Simulation summary

a constant relaxation time in r²SCAN run on FeB2 (Pnma), temperature: 900, doping: 20 finished: Seebeck coefficient with 10²⁰ electrons per cm³ at 900 K from the bands alone = -428 μV/K, Seebeck coefficient with 10²⁰ holes per cm³ at 900 K from the bands alone = 375 μV/K